rev-vdW-DF2 run on SiH3Cl adsorbed on Si-terminated CoSi2(111) (remark: this method missed its lab check) finished: adsorption energy E_ads (negative = bound) = -0.29 eV, formation energy relative to SiH4(g), HCl(g) and H2(g) = -1.05 eV
rev-vdW-DF2 run on Cr(CO)6 adsorbed on bare TiN(100), coverage 0.86 per nm², intact (remark: the same calculation in r2SCAN+rVV10 missed its lab check) finished: adsorption energy (negative if bound) = -1.21 eV
HSE06-D3//r2SCAN+rVV10 run on HfCp2Me2 adsorbed on hydroxylated α-Al2O3(0001), with 15.3 bridging OH per nm², molecular adsorbate, areal density 0.73 nm⁻² (remark: not checked against measurements) finished: adsorption energy (negative if bound) = -1.06 eV
ωB97M-V//r2SCAN+rVV10 run on GaEt3 adsorbed on Si0.5Ge0.5(100), with OH on each dimer's Si and H on its Ge, on alternate sides of the row, coverage 0.82 per nm², intact (remark: not checked against measurements; one random arrangement of the alloy) finished: adsorption energy (negative if bound) = -1.15 eV